First-principles data

## hexagonal gallium nitride, nearest-neighbor Cd_Ga–Cd_Ga pair, charge +1, spin 3/2, about C1 symmetry, nucleus: Ga with 4 N at 1.90 to 1.96 Å, 4.09 Å from the atom with the most spin
HSE06 results
⁶⁹Ga quadrupolar coupling constant C_Q: 17.8 MHz
η_Q: 0.27
integrated spin magnetization in the atom's Voronoi volume: -0.003 electrons
s contribution to the site's PAW-sphere spin magnetisation: -0.005 electrons
atomic p spin population ρ_p (PAW sphere): -0.006 electrons
atomic d spin population ρ_d (PAW sphere): 0.011 electrons